DFT results

We ran DFT-r2SCAN on Sr2PdPt2 [Immm] and found that its reflectance (450 nm) is 44 %, its reflectance (550 nm) is 40 %, its reflectance (633 nm) is 42 % and its reflectance (650 nm) is 43 %.
When monoclinic Li₃Bi₂ScS₆ (lithium bismuth scandium sulfide) [C2/m, #12] is calculated with r2SCAN shifted to the HSE06 gap, the refractive index at 589 nm (perpendicular to the ab plane) is 2.90, the refractive index at 589 nm (along b) is 3.23 and the refractive index at 589 nm (along a) is 3.23.